compound & symmetry & case & theory & remark & γ$_{surf}$ [J m-2] \\
\hline
Sc5Sb4Te & I4/m & (001) surface, 5.8 Å film & HSE06 & doubtful: it includes the strain energy of another functional's geometry & 0.52 \\